Simulation summary

According to ωB97X-D3(BJ), CoCl2 + H2O → CoH(OH)Cl2 (gas phase, oxidative addition) (remark: a species has a lower, rearranged form) has a Hirshfeld charge of the cobalt atom in the product of 0.33 e.